Simulation summary

Task: estimate the HISS result for a Si dangling bond (backed by two Si and one Ge) near the interface of HfO2/SiO2 on Si0.5Ge0.5(001) strained to Si (0.6 Å into the Si0.5Ge0.5 from interface 1, the upper (001) face of Si0.5Ge0.5 against SiO2) (remark: one site in one model; the same calculation in HSE06 failed its lab check on Si and SiC).
Answer: 0/-1 trap level above the Si₀.₅Ge₀.₅ valence band edge 0.61 eV

Q: What does HSE06 give for a gallium-on-nitrogen antisite in hexagonal gallium nitride (N↑ − N↓ equivalent to 1 μB at q = +3 and 2 μB at q = +2, higher-lying local minimum at q = +2) (remark: one charge is never the lowest (negative U))?
A: The generalised configuration coordinate offset ΔQ between the +3 and +2 charge states is 10.13 amu^½ Å and the max. atomic displacement, +3/+2 is 1.12 Å.

Q: What does rev-vdW-DF2 give for SiH3(NEt2) adsorbed on Ru(0001), with a full layer of H in fcc hollows (adsorbed as the whole molecule, 0.99 per square nanometre)?
A: The min. d(Si–Ru), adsorbate Si to surface Ru is 2.41 Å.

Task: estimate the HSE06 on r2SCAN geometries result for an H atom (neighbours Zn at 1.72 Å (which has 4 O), Zn at 1.87 Å (4 O); nearest O at 2.23 and 2.31 Å) with the most spin in its sphere at interstitial H (charge 0; as H on metal; nearest metals Zn at 1.7 Å, Zn at 1.9 Å, Zn at 2.5 Å, Zn at 3.1 Å and Zn at 3.1 Å) in amorphous In-Zn mixed oxide with a molar In-to-Zn ratio of 1:1 (remark: a learned potential made the glass; the structure isn't a minimum in HSE06; this form is never the stable one in HSE06).
Answer: ¹H isotropic hyperfine parameter a 901 MHz, principal value of A(¹H) with the smallest magnitude 899 MHz, middle eigenvalue of the ¹H hyperfine matrix (ordered by magnitude) 901 MHz and ¹H hyperfine interaction along the principal axis of strongest coupling 903 MHz

Q: What does r2SCAN+rVV10 give for C2/m β-Ga₂O₃ as a free-standing (001) film of 6 cation layers (2×1 slab supercell, top and bottom each binding 4 H₂O per 37 Å² cell, (hkl) in the 12.2 × 3.0 × 5.8 Å setting) (remark: not checked against measurements)?
A: The average bond length of surface OH bridging 2 metal atoms is 1.94 Å, the ⟨q_Bader⟩ of μ_2-OH at the surface is -0.66 e and the average QTAIM charge of surface H₂O without cation coordination is 0.00 e.

Task: estimate the rev-vdW-DF2//r2SCAN+rVV10 result for the reaction [C4H9O3P]H* + Ru(EtCp)(dmpd) → [C4H9O3P]Ru(EtCp)* + Hdmpd (Ru(EtCp)(dmpd) = (2,4-dimethylpentadienyl)(ethylcyclopentadienyl)ruthenium) at a full inhibitor layer of butylphosphonic acid (bound by BuPO3H2 + OH* → PC4H10O3* + H2O; 3.4 per nm²) on amorphous SiO₂ with 4.1 OH per 100 Å² of surface (in-plane cell area 1.45 nm²) (remark: not checked against measurements; a higher saddle may lie on the way; an unconfirmed saddle; one patch of a glass that a learned potential made; the slab has a lower form).
Answer: energy of the transition state with respect to the separated reactants 0.95 eV and energy barrier with respect to the adsorbed state 1.78 eV

Q: What does transition-state theory on r2SCAN+rVV10 give for the reaction MoCl5 → MoCl4* + Cl* at a full inhibitor layer of HCOOH (bound by HCOOH → CHO2* + ½ H2; 7.2 per nm²), less one molecule per cell, on bare Mo(110) surface (1.54 nm² surface unit cell, gas-phase pressure of 10 Pa) (remark: not checked against measurements; a product has no bond to the surface, and might desorb; from a constrained structure, not a true saddle; the inhibitors move aside, over an unknown barrier; the product can fall back, so it assumes a further step that takes 1 s; with estimated vibrations)?
A: The log10 of the net rate per site in s⁻¹ at 250 °C, ignoring competing reactions is -7.1, the log10 of the net rate per site in s⁻¹ at 400 °C, ignoring competing reactions is -5.5 and the log10 of the net rate per site in s⁻¹ at 550 °C, ignoring competing reactions is -4.5.

Task: estimate the LAK on r2SCAN geometries result for an In atom (bonded to 6 O; 3.56 Å from the defect) at interstitial H (charge -1; as H on metal; nearest metals In at 1.8 Å, In at 2.0 Å, In at 3.1 Å, In at 3.4 Å and In at 3.4 Å) in amorphous In₂O₃ (a-In₂O₃) (remark: such values missed their lab check, which had only other elements; a learned potential made the glass; usually not the lowest form at this charge; includes a lasting rearrangement of the glass; the sign means little, as η is near 1).
Answer: indium-115 quadrupolar coupling C_Q 134 MHz

Task: estimate the detailed balance with unit sticking on r2SCAN+rVV10//rev-vdW-DF2 result for cyclo[CH(SiI₃)CHCHCHCH]/C54-TiSi₂(111), Si-terminated (remark: the same calculation in rev-vdW-DF2 missed its lab check on binding energies).
Answer: desorption rate constant at 200 °C, log10(k/s⁻¹) 9.9, desorption rate constant at 300 °C, log10(k/s⁻¹) 11.6 and desorption rate constant at 400 °C, log10(k/s⁻¹) 12.8

Task: estimate the r2SCAN molecular dynamics result for a struck Al lattice atom in aluminum nitride (space group P6₃mc) (wurtzite lattice, 4 N nearest neighbours, simulation cell of 192 atoms at 0 K, initial velocity at roughly 3° to [112̄0] and 33° to the direction towards a bonded neighbour, along a line passing 0.2 Å from the Al atom 3.1 Å in front, a single 61.6 eV recoil event).
Answer: instantaneous KE of the primary recoil (t = 35.64 fs) 0.28 eV, instantaneous KE of the primary recoil (t = 53.53 fs) 0.94 eV, instantaneous KE of the primary recoil (t = 80.51 fs) 1.23 eV, instantaneous KE of the primary recoil (t = 120.18 fs) 3.60 eV, instantaneous KE of the primary recoil (t = 179.93 fs) 0.69 eV and instantaneous KE of the primary recoil (t = 269.91 fs) 0.69 eV

Q: What does ωB97X-D3(BJ) give for gaseous SiEtCl2⁺ (singlet, cation of: dichloro(ethyl)silicon)?
A: The ZPVE is 1.905 eV.

Q: What does scalar-relativistic r2SCAN give for the fluorine–nickel neutral-atom pair in isolation (most stable electronic state found, plus sign indicates excess positive charge on the Ni side)?
A: The net electric dipole at a pair distance of 1.5 Å is 2.83 D.

Task: estimate the LAK on r2SCAN geometries result for a Ga atom (bonded to 4 O; 3.11 Å from the defect) at an O vacancy (charge 0; the missing O was bonded to 1 In and 2 Zn; nearest metals In at 1.7 Å, Zn at 1.7 Å, Zn at 2.9 Å, Ga at 3.1 Å and Ga at 3.3 Å) in a-InGaZnO₄ at a low density of 5.24 g/cm³ (remark: such values missed their lab check; a learned potential made the glass).
Answer: quadrupole interaction constant C_Q of the ⁷¹Ga nucleus -12.0 MHz

Task: estimate the ωB97M-V/C-PCM//B3LYP-D4 result for the rupture of the Si–N linkage upon OH⁻ attack on Si(NHSiH₃)₂(NH₂)–NH₂ (a molecular model of silicon nitride) in aqueous media (3 added explicit waters, c(etchant) = 1 mol/L, along the associative path) (remark: this method missed its lab check).
Answer: ΔG of the reactant complex vs. separated reactants (25 °C) 34.5 kJ mol⁻¹, Gibbs energy of activation Δ‡G for TS1 measured from the isolated reactants (formation of the Si-O bond, 25 °C) 61.6 kJ mol⁻¹, ΔG(INT1, adduct) at 25 °C relative to separated reactants 38.4 kJ mol⁻¹, free energy of intermediate 2 (an adduct) with respect to the isolated reactants at 25 °C 16.2 kJ mol⁻¹ and Gibbs free energy of the product complex relative to the separated reactants at 25 °C -37.8 kJ mol⁻¹

Q: What does PBEsol give for the 8-formula-unit anatase TiO₂ cell containing 2 Al_Ti and 1 oxygen vacancy (V_O) (lowest arrangement found, (101) film at 0% biaxial strain, space group P-1, the ideal anatase cell's axes, single domain at 0 K and fixed strain) (remark: the same calculation in r2SCAN+rVV10 missed its lab check; the anatase cell is partly reconstructed; for one orientation of the dopants)?
A: The through-thickness large-signal dielectric constant κ for a ±1 MV/cm field swing is 15.6, the induced OOP polarization at a bias field of 1 MV/cm is 1.29 μC cm⁻² and the dielectric energy storage density under a field of 1 MV/cm perpendicular to the film is 0.65 J/cm³.

Task: estimate the RPBE on r2SCAN+rVV10 geometries result for single Ru atom on freestanding monolayer 1H-MoSe₂ with one Mo and three adjacent Se atoms removed from the upper face (remark: not checked against measurements; assumes that the spin changes freely; leaving the opening costs more).
Answer: activation energy for passing through the sheet from above, starting from the landing site 0.98 eV, E_b(bottom→top) through the sheet, referenced to the landing site 1.24 eV and barrier to cross the sheet from its most stable binding site 1.08 eV

Q: What does HSE06 on r2SCAN+rVV10 geometries give for wurtzite-structure AlN with 8.33% of its cation sites occupied by La (0 GPa, Al₄₄La₄N₄₈ quasirandom supercell, single configuration) (remark: this method missed its lab check)?
A: The theoretical band gap E_g (counting any defect levels) is 4.23 eV.

Task: estimate the rev-vdW-DF2//r2SCAN+rVV10 result for the reaction Si-H* + HfCp2Cl2 → Si-Cl* + HfH(C5H5)2Cl (HfCp2Cl2 = dichlorobis(cyclopentadienyl)hafnium) on H-capped silicon (100)-(2×1) surface, one H on each atom of the dimers (in-plane cell area 1.18 nm²) (remark: not checked against measurements).
Answer: energy change of reaction from isolated reactants to adsorbed products 0.28 eV, net reaction energy with reactants and products at infinite separation 0.73 eV and energy cost of desorbing the volatile by-product 0.45 eV

Q: What does r2SCAN+rVV10 give for the etch reaction SnF4(s) + 2 HCl(g) → SnF2Cl2(g) + 2 HF(g) of SnF₄ (bulk) (space group I4/mmm)?
A: The net reaction energy per atom removed is 1.34 eV.

Q: What does scalar-relativistic ωB97M-V give for the tin–thallium neutral-atom pair in isolation (state: lowest found, energy reference: free atoms) (remark: not checked against measurements; lacks spin-orbit coupling, which matters here)?
A: The two-body interaction energy at 1.2 Å separation is 145.8 eV, the two-body interaction energy at 1.3 Å separation is 94.27 eV, the two-body interaction energy at 1.4 Å separation is 61.17 eV, the two-body interaction energy at 1.5 Å separation is 39.81 eV, the two-body interaction energy at 1.6 Å separation is 25.88 eV and the two-body interaction energy at 1.8 Å separation is 10.64 eV.

Q: What does optB88-vdW//rev-vdW-DF2 give for the dissociation of SiH₃N(C(CH₃)(NCH₃))(CH₃)* into Me-amd* and SiH₃* on the Si-terminated (011) surface of MnP-type RhSi (axes b < a < c) (Me-amd: N,N'-dimethylacetamidinate) (remark: not checked against measurements)?
A: The energy of reaction with all species adsorbed separately is -1.02 eV.

Task: estimate the LAK result for AlLi₂Pd (space group F4̄3m) (crystal structure from r2SCAN).
Answer: product of bulk resistivity and electron mean free path, ρ₀λ, for constant mean free path 8.20 ×10⁻¹⁶ Ω m²

Task: estimate the r2SCAN+rVV10 result for Al3In surface alloy on Al(111), confined to the top layer (remark: the added element's arrangement is assumed).
Answer: workfunction 4.18 eV

Q: What does r2SCAN-D4//ωB97X-D3(BJ) give for the gas-phase dissociative electron attachment e⁻ + Mo(PhEt)(CO)3 → Mo(CO)3⁻ + PhEt (PhEt: ethylbenzene) (remark: not checked against measurements)?
A: The 0 K thermochemical threshold energy is 1.27 eV.

Task: estimate the PBE0-D3(BJ)//ωB97X-D3(BJ) result for the capture of a free electron by vapor-phase C₂H₅I with dissociation to CH₂I⁻ + CH₃ (parent molecule: iodoethane) (remark: not checked against measurements).
Answer: 0 K thermochemical threshold energy 2.75 eV

Task: estimate the rev-vdW-DF2 result for adsorbed B atom on CoSi(100) with mixed Co–Si termination.
Answer: net charge of the adsorbed species by Bader analysis -1.30 e, change in work function due to adsorption of one adsorbate per 1.17 nm² 0.04 eV and highest adsorbate normal-mode frequency (harmonic approximation) 796 cm⁻¹

Task: estimate the r2SCAN+rVV10 result for the reaction [C2H3O2]* + TiCl4 → Cl* + [C2H3O2]TiCl3* at a full inhibitor layer of acetic acid (bound by AcOH → C2H3O2* + ½ H2; 5.6 per nm²) on bare TiN(100) slab (in-plane cell area 1.78 nm²) (remark: not checked against measurements; an unconfirmed saddle).
Answer: energy of the transition state with respect to the separated reactants -0.27 eV

Task: estimate the scalar-relativistic ωB97M-V result for the carbon–lead neutral-atom pair in isolation (lowest-energy electronic solution found, head-on encounter, energy as E_CM) (remark: not checked against measurements).
Answer: minimum internuclear distance at a collision energy of 300 eV 0.676 Å, minimum internuclear distance at a collision energy of 1000 eV 0.4647 Å and minimum internuclear distance at a collision energy of 3000 eV 0.3073 Å

Task: estimate the rev-vdW-DF2 on r2SCAN+rVV10 geometries result for one Cl2 molecule in organosilicate glass (SiCOH) with 25% of its bridges as Si-CH₂-Si (Si₃₂C₁₆O₄₈H₃₂ model) (remark: not checked against measurements; the glass is a bond-switching model; for the intact gas, which may also react with the glass).
Answer: dissolution energy at the most favourable site (referenced to the free gas, negative for binding, 5-cell median) -0.56 eV

Task: estimate the RPBE result for gold-vacancy-assisted migration of gold-site ruthenium in gold (space group Fm3̄m) (path: the lowest for long-range travel).
Answer: migration barrier 1.18 eV

Task: estimate the r2SCAN+rVV10 result for a suspended 5-cation-layer-thick TiO₂ membrane cut parallel to the (001) plane of anatase (I41/amd) (adsorbate-free) (remark: not checked against measurements).
Answer: cation sublattice layer spacing L1–L2 (L1 at the surface, both faces averaged) 2.317 Å and cation sublattice layer spacing L2–L3 (L1 at the surface, both faces averaged) 2.393 Å

Q: What does ωB97M-V//ωB97X-D3(BJ) give for the gas-phase protolysis Pt(CH3)3Cp + HCOOH → Pt(HCOO)(CH3)2Cp + CH4 (remark: this method missed its lab check on activation energies)?
A: The enthalpy barrier at 298 K with respect to the free reactants on the singlet potential energy surface is 125.2 kJ mol⁻¹.